Within a fit to the RPA's screening (on r2SCAN's bands), Sr3Ga2O6 (I4/mmm) is found to have an inverse screening length μ of 1.42 Å⁻¹.